Computed values

According to MS1, a neutral H interstitial in La2Ni3AuAs4 [P-4m2] (30-atom cell, from the pure elements) (remark: doubtful: it includes the strain energy of another functional's geometry) has a formation energy of 0.24 eV.

At the HSE06 level, a neutral selenium antisite on the tellurium site (site 4 of 5) in Sb4SeTe5 [#44] (30-atom cell, from the pure elements) (remark: doubtful: it includes the strain energy of another functional's geometry) shows a formation energy of -0.47 eV.

At the PBEsol level, a neutral hydrogen interstitial in In3AlP4 [#166] (32-atom cell, from the pure elements) shows a formation energy of 0.29 eV.

According to HSE06, a neutral rubidium vacancy in RbK2Ag3Sb2 [#166] (32-atom cell, from the pure elements) (remark: doubtful: it includes the strain energy of another functional's geometry) has a formation energy of 2.33 eV.

According to PBEsol, a neutral O interstitial in UPS [P4/nmm] (24-atom cell, from the pure elements) has a formation energy of -1.59 eV.

According to PBEsol, a neutral Pt vacancy in CaYPt2 [P4/mmm] (32-atom cell, from the pure elements) (remark: doubtful) has a formation energy of 1.72 eV.

According to r2SCAN, a neutral fluorine vacancy (next to 2 Mg) in Na2MgAlF7 [#74] (44-atom cell, from the pure elements) has a formation energy of 7.03 eV.

According to SevenNet-0 (machine-learned potential), a neutral B vacancy in Eu3B2O6 [R-3c] (44-atom cell, from the pure elements) has a formation energy of 1.02 eV.

According to r2SCAN, a neutral scandium antisite on the zinc site in MgSc2Zn [#123] (32-atom cell, from the pure elements) has a formation energy of 1.47 eV.

At the HSE06 level, a neutral cobalt vacancy in Sc3CoIn2 [#123] (24-atom cell, from the pure elements) (remark: doubtful: it includes the strain energy of another functional's geometry) shows a formation energy of 2.17 eV.

According to PBEsol, a neutral indium vacancy (site 5 of 7) in In7P3AsSb3 [#8] (42-atom cell, from the pure elements) has a formation energy of 1.38 eV.

At the PBEsol level, a neutral N vacancy (site 3 of 4) in SrMg3SnN4 [Cm] (27-atom cell, from the pure elements) shows a formation energy of 2.92 eV.

According to PBEsol, a neutral gallium vacancy in SrCa2Ga2 [#127] (30-atom cell, from the pure elements) has a formation energy of 1.12 eV.

At the vdW-DF-cx level, a neutral Y-on-Bi antisite in YAuBi2 [P4/mmm] (32-atom cell, from the pure elements) (remark: doubtful: it includes the strain energy of another functional's geometry) shows a formation energy of -1.39 eV.

At the BEEF-vdW level, a neutral Ga vacancy (site 3 of 4) in YZr2Ga9 [P4/mmm] (24-atom cell, from the pure elements) (remark: doubtful: it includes the strain energy of another functional's geometry) shows a formation energy of 0.64 eV.

According to HSE06, a neutral Si vacancy in Hf6Si2P [P31m] (54-atom cell, from the pure elements) (remark: doubtful: it includes the strain energy of another functional's geometry) has a formation energy of 4.16 eV.